Hf-site Co (Co_Hf) in monoclinic hafnium oxide (charge -2, 3 unpaired electrons) was studied in DFT-PBEsol, where its distance between Co and its 7th closest O neighbour equals 2.37 Å and its Co–O stretching force constant for the 7th nearest O atom equals -1.0 eV/Å².